formula; symmetry; theory; calculated band gap [eV]
BaAgSeF; P4/nmm; HSE; 2.27